Computed values

1. tungsten digermanide (WGe2) (I4/mmm, #139): DFT-HSE06 mean density of states in a window of roughly ±0.4 eV centred on EF 0.144 states/eV per atom
2. TaPd (P4/nmm, #129): DFT-PBEsol mean density of states in a window of roughly ±0.4 eV centred on EF 0.607 states/eV per atom
3. ZrRu2SiGe (P4/mmm), 1 + 1 superlattice: rMS-RPBEl (remark: doubtful: the k-mesh, or the interpolation on it, may be too coarse) mean density of states in a window of roughly ±0.4 eV centred on EF 0.436 states/eV per atom
4. NbIn (R-3m, #166): r2SCAN-L mean density of states in a window of roughly ±0.4 eV centred on EF 0.727 states/eV per atom
5. ordered RhAl0.5Ga0.5 (Fm-3m, #225), 1 + 1 superlattice: DFT-PBEsol mean density of states in a window of roughly ±0.4 eV centred on EF 0.400 states/eV per atom
6. MgHf2In (P4/mmm, #123): DFT-HSE06 mean density of states in a window of roughly ±0.4 eV centred on EF 0.654 states/eV per atom
7. CdTi2C (R-3m): LAK mean density of states in a window of roughly ±0.4 eV centred on EF 0.462 states/eV per atom
8. MgRuZn (Amm2, #38): DFT (LDA) mean density of states in a window of roughly ±0.4 eV centred on EF 0.742 states/eV per atom
9. Co3Ni (C2/m, #12): DFT-PBEsol mean density of states in a window of roughly ±0.4 eV centred on EF 1.155 states/eV per atom, spin polarisation in the vicinity of the Fermi level -62.22 %, maximum local spin moment 1.612 μ_B
10. AgCd5 (P4/mmm, #123): EV93 mean density of states in a window of roughly ±0.4 eV centred on EF 0.357 states/eV per atom
11. Hf2Ru2SiGe (P-6m2, #187), 2 + 2 superlattice: DFT-r2SCAN mean density of states in a window of roughly ±0.4 eV centred on EF 0.599 states/eV per atom
12. ZrIr2Cu (P4/mmm, #123): DFT-PBEsol (remark: doubtful: the average over energy may be far from the value at the Fermi level itself, and can even change the other way) mean density of states in a window of roughly ±0.4 eV centred on EF 0.705 states/eV per atom